crystal & symmetry & theory & result \\
\hline
PtRh$_{2}$Ni$_{6}$ & C2/m & r2SCAN & states at the Fermi level 1.09 per eV per atom \\
ErTbTl$_{2}$Se$_{4}$ & P2/m & r2SCAN+rVV10 & electron density of states mass 2.6 m_e; effective density of conduction states at 300 K 1e+20 per cm³; distance to the next conduction band 0.00 eV; hole mass 0.28 m_e; hole density of states mass 0.31 m_e; effective density of valence states at 300 K 4.3e+18 per cm³ \\